Calculated properties

- rock-salt PbSe [Fm-3m], P on Pb's site: r2SCAN+rVV10 Bader charge of the P atom in charge state +1 0.44 e